Simulation summary

Q: What does DFT (r2SCAN) give for CaCeBiAuO$_{6}$ (space group #6)?
A: The average volume per atom is 14.3 Å3/atom.

Task: estimate the DFT (r2SCAN) result for Co2Ni13 (space group P-1).
Answer: average volume per atom 10.5 Å3/atom